We ran a mean-field microkinetic model on optB88-vdW//rev-vdW-DF2 (worse than guessing on published processes) on MoI4 + O2 + CH3OH thermal ALD of Mo on an Mo(110) substrate, reactants dosed in the order listed (doses: 10 Pa for 2 s then 100 Pa for 10 s then 100 Pa for 10 s, with 5 s purges) (remark: this model missed its lab check; saturation is unsure, as dense layers rebuild the surface; no growth of Mo, with solid MoO2 favoured; that may be false, as this functional puts deposition too far uphill) and found that its net number of Mo atoms deposited per unit area per cycle at 100 °C is 0.00 atoms/nm², its net number of Mo atoms deposited per unit area per cycle at 200 °C is 0.00 atoms/nm², its net number of Mo atoms deposited per unit area per cycle at 300 °C is 0.00 atoms/nm² and its net number of Mo atoms deposited per unit area per cycle at 400 °C is 0.00 atoms/nm².